crystal; space group; method; result
Mg30NiCoO32; P4/mmm; r²SCAN+U; "K/μ 1.28; speed of longitudinal sound waves 9.54 km s⁻¹; shear wave velocity 5.90 km s⁻¹; average speed of sound 6.51 km s⁻¹; Debye temperature 922 K; minimum lattice thermal conductivity 2.7 W m-1 K-1"
CoPt3; P4/mmm; r2SCAN meta-GGA; "first-neighbor distance r(Co–Pt) 2.63 Å; first-neighbor distance r(Pt–Pt) 2.72 Å"
Ru2PdGa3; P4/mmm; r2SCAN meta-GGA; "main component Vzz of the EFG tensor at Ru 1.75 ×10²¹ V/m²; EFG asymmetry parameter η at the Ru site 0.00; Ru quadrupolar coupling magnitude 19.5 MHz; highest Ru NQR frequency 5.85 MHz; main component Vzz of the EFG tensor at Pd -5.63 ×10²¹ V/m²; EFG asymmetry parameter η at the Pd site 0.00"
MnCl2·2H2O; C2/m; r²SCAN+U+rVV10; "main component Vzz of the EFG tensor at Cl -3.68 ×10²¹ V/m²; EFG asymmetry parameter η at the Cl site 0.89; Cl quadrupolar coupling magnitude 7.28 MHz; highest Cl NQR frequency 4.09 MHz"
Sr3RhCu; P21/m; r2SCAN meta-GGA; "bare plasma frequency ωpl 2.74 eV; root-mean-square Fermi velocity 4.93 ×10⁵ m/s; bulk resistivity × electron mean free path 33.8 ×10⁻¹⁶ Ω m²; lowest free-carrier plasma energy 2.13 eV; largest principal plasma frequency 3.41 eV; ρλ along the most favorable axis 23.4 ×10⁻¹⁶ Ω m²"
Cs4RbCa3Br12; Im-3m; r²SCAN+rVV10; "interband ε2 at 0.5 eV 0.35; interband ε2 at 0.75 eV 0.11; interband ε2 at 1 eV 0.23; interband ε2 at 1.25 eV 0.03; interband ε2 at 1.5 eV 0.02; interband ε2 at 2 eV 0.00"
MgZrMn2Ge2; P4mm; r2SCAN meta-GGA; bulk elastic modulus 92 GPa
ordered Hf0.25Ti0.75N; Cmmm; r2SCAN meta-GGA; "⟨q_Bader⟩(Hf) 2.13 e; ⟨q_Bader⟩(Ti) 1.81 e; ⟨q_Bader⟩(N) -1.89 e"
AgSe3I; Pmna; r²SCAN+rVV10 shifted to the HSE06 gap; "calculated offset of the absorption onset above the band gap 0.32 eV; optical absorption edge at 10 μm⁻¹ (direct transitions only) 2.84 eV; optical absorption coefficient for vertical transitions at a wavelength of 589 nm 0.00 per μm; limiting efficiency of a 0.5-micrometre-thick solar cell based on the direct absorption spectrum 12.2 %"
MgZr5In6; C2/m; r2SCAN meta-GGA; "unscreened intraband plasma energy 2.87 eV; smallest principal Drude plasma energy ħω_p 2.29 eV; energy of the lowest plasmon mode 13.99 eV; solar absorptance of an opaque sample 46 %; visible light transmittance of a 10 nm film 25 %; energy width ΔE of the hyperbolic window 0.00 eV"
La4Si2O7Se3; I41/amd; HSE06 hybrid DFT; "calculated direct band gap 3.37 eV; calculated fundamental gap including spin–orbit effects 3.31 eV"
LiCa2InGe2; Pnma; r2SCAN meta-GGA; energy spacing of the two uppermost valence bands 0.15 eV
CrFeAs; F-43m; r2SCAN meta-GGA; "reflectance at 450 nm 49 %; reflectance at 550 nm 41 %; reflectance at 633 nm 48 %; reflectance at 650 nm 47 %"
Ba2LuPaO6; Fm-3m; r²SCAN with spin–orbit coupling; "spin-orbit split-off energy 0.55 eV; valence-band spin splitting Δv 0.00 meV; coefficient α of the SOC-induced valence-band spin splitting 0.00 eV Å; conduction-electron spin splitting 0.00 meV; k-linear conduction-band spin-splitting coefficient 0.00 eV Å"
NaCaAlSi2O7; Cmm2; r2SCAN meta-GGA; average volume per atom 12.2 A^3/atom
VMoFe2; P4/mmm; r2SCAN meta-GGA; magnetization M 0.82 Bohr magnetons per atom
V5AlC2; Immm; r2SCAN meta-GGA; "L* 79; redness (a*) 0.00; CIE b* 2; C*ab 2"
AgSnGe2Te4; P2/m; r²SCAN+rVV10; "rigidity modulus 24.9 GPa; Young's modulus 65.1 GPa; negative ratio of transverse to axial strain 0.31; D_calc 6.85 g/cm³; inverse volume compressibility 56.7 GPa; Ranganathan–Ostoja-Starzewski anisotropy index 1.2"
Sc3Ni2Ga3; P-62m; r2SCAN meta-GGA; "first-neighbor distance r(Ni–Ga) 2.64 Å; first-neighbor distance r(Sc–Ni) 2.64 Å"
C13H13ClN4O; P-1; r²SCAN+rVV10; electron effective mass 6.10 m_0
Ag3MgF6; P21/c; r²SCAN shifted to the HSE06 gap; "589 nm refractive index along an indicatrix axis inclined at 54° to a 1.70; real part of the refractive index for E ∥ b at 589 nm 1.77; index of refraction at 589 nm for light polarized 25° from the c-axis 1.65"
BaSrIn2Sn2; P63/mmc; r2SCAN meta-GGA; "main component Vzz of the EFG tensor at Ba 4.23 ×10²¹ V/m²; EFG asymmetry parameter η at the Ba site 0.00; Ba quadrupolar coupling magnitude 24.2 MHz; highest Ba NQR frequency 12.1 MHz; main component Vzz of the EFG tensor at Sr 1.52 ×10²¹ V/m²; EFG asymmetry parameter η at the Sr site 0.00"
MgZn2O3; Immm; r2SCAN meta-GGA; "3d orbital population per Zn atom (occupied states) 9.9; centre of gravity of the occupied Zn 3d states with respect to the top of the valence band -4.77 eV; 2p orbital population per O atom (occupied states) 5.4; centre of gravity of the occupied O 2p states with respect to the top of the valence band -2.92 eV"
Tl3LaPu2Te6; C2/m; r²SCAN+rVV10 shifted to the HSE06 gap; "n(0) 2.90; high-frequency dielectric constant 8.43; refractive index at 589 nm 3.28; static electronic birefringence 0.092; birefringence value (Δn) at λ = 589 nm 0.218; optical absorption edge at 1 μm⁻¹ (direct transitions only) 1.66 eV"